{"formula": "tantalum (0 0 1) surface", "sg": "Im-3m, cubic", "case": "10.0 Å film", "xc": "r2SCAN meta-GGA", "remark": "doubtful: it includes the strain energy of another functional's geometry", "surface energy [J/m²]": 2.6, "measured": "Ta (bcc, Im-3m): mean surface energy 2.8 J/m²"}
{"formula": "FeGeSi (0 1 0) surface", "sg": "Ima2, orthorhombic", "case": "5.7 Å film", "xc": "SevenNet-0 (machine-learned potential)", "surface energy [J/m²]": 1.1}
{"formula": "barium disulfide (0 0 1) surface", "sg": "Cmcm, orthorhombic", "case": "12.0 Å film", "xc": "PBE+D3(BJ)", "surface energy [J/m²]": 0.5}
{"formula": "copper gallium sulfide (1 0 0) surface", "sg": "Pmn2_1, orthorhombic", "case": "7.5 Å film", "xc": "DFT (PBE)", "surface energy [J/m²]": 0.3}
{"formula": "Cd2PI (11-20) surface", "sg": "P3m1, trigonal", "case": "6.5 Å film", "xc": "DFT (PBE)", "remark": "doubtful: it includes the strain energy of another functional's geometry", "surface energy [J/m²]": 0.3}
{"formula": "FeNiB2 (1 0 0) surface", "sg": "Pmn2_1, orthorhombic", "case": "9.2 Å film", "xc": "DFT-LDA", "remark": "doubtful: it includes the strain energy of another functional's geometry", "surface energy [J/m²]": 3.6}
{"formula": "MgZnO2 (11-20) surface", "sg": "R3m, rhombohedral", "case": "4.9 Å film", "xc": "PET-OMat-S (machine-learned potential)", "surface energy [J/m²]": 1.1}
{"formula": "L10 MnGa (1 1 0) surface", "case": "7.6 Å film", "xc": "DFT-LDA", "remark": "doubtful: it includes the strain energy of another functional's geometry", "surface energy [J/m²]": 1.8}
{"formula": "Ga2NAs (11-20) surface", "sg": "R3m, rhombohedral", "case": "5.4 Å film", "xc": "DFT (PBEsol)", "surface energy [J/m²]": 0.5}
{"formula": "bronze-phase titanium dioxide (1 0 0) surface", "case": "11.5 Å film", "xc": "PBEsol+U", "remark": "doubtful: it includes the strain energy of another functional's geometry", "surface energy [J/m²]": 0.9, "measured": "TiO2 (rutile, P42/mnm): mean surface energy 2.2 J/m² (surface enthalpy)"}
{"formula": "CdZn2O3 (0 1 0) surface", "sg": "Imm2, orthorhombic", "case": "20.4 Å film", "xc": "DFT (PBE)", "surface energy [J/m²]": 0.8}
{"formula": "Co2NiSi6 (11-20) surface", "sg": "P-3m1, trigonal", "case": "3.8 Å film", "xc": "PET-MAD-S 1.6 (machine-learned potential)", "surface energy [J/m²]": 1.7}
{"formula": "RuNiSi2", "sg": "P21", "case": "(100) surface, 9.1 Å film", "xc": "DFT (PBE)", "remark": "doubtful: it includes the strain energy of another functional's geometry", "surface energy [J/m²]": 2.4}
{"formula": "IGZO (11-20) surface", "sg": "R3m, rhombohedral", "case": "6.7 Å film", "xc": "DFT (PBE)", "surface energy [J/m²]": 0.9}
{"formula": "PdNiSi2 (0 1 0) surface", "sg": "Pmc2_1, orthorhombic", "case": "5.8 Å film", "xc": "DFT (PBEsol)", "surface energy [J/m²]": 2.0}
{"formula": "Al3GaP4 (0 1 0) surface", "sg": "Cm, monoclinic", "case": "7.7 Å film", "xc": "DFT (PBEsol)", "surface energy [J/m²]": 0.9}
{"formula": "LiBGeO4 (1 0 0) surface", "sg": "I-4, tetragonal", "case": "4.6 Å film", "xc": "SevenNet-l3i5 (machine-learned potential)", "surface energy [J/m²]": 0.6}
{"formula": "orthorhombic dimolybdenum carbide (0 1 0) surface", "case": "9.1 Å film", "xc": "MACE-MPA-0 (machine-learned potential)", "surface energy [J/m²]": 3.0}
{"formula": "CoNiSi4 (1 1 0) surface", "sg": "I4_1/amd, tetragonal", "case": "5.7 Å film", "xc": "DFT (PBE)", "surface energy [J/m²]": 1.6}
{"formula": "RuIr (11-20) surface", "sg": "P-6m2, hexagonal", "case": "5.4 Å film", "xc": "DFT (PBE)", "remark": "doubtful: it includes the strain energy of another functional's geometry", "surface energy [J/m²]": 3.4}
{"formula": "ScCuTe2 (11-20) surface", "sg": "P3m1, trigonal", "case": "6.4 Å film", "xc": "PET-OMat-S (machine-learned potential)", "surface energy [J/m²]": 0.4}
{"formula": "Zr2N (0 0 1) surface", "sg": "P4_2/mnm, tetragonal", "case": "6.6 Å film", "xc": "DFT-LDA", "remark": "doubtful: it includes the strain energy of another functional's geometry", "surface energy [J/m²]": 2.6}
{"formula": "Zn2Al3 (0 0 1) surface", "sg": "Immm, orthorhombic", "case": "7.1 Å film", "xc": "PET-MAD-S 1.6 (machine-learned potential)", "surface energy [J/m²]": 1.0}
{"formula": "Sr2ZrTiO6 (1 0 0) surface", "sg": "I4/m, tetragonal", "case": "11.2 Å film", "xc": "rigid-ion Morse (force field)", "surface energy [J/m²]": 1.7}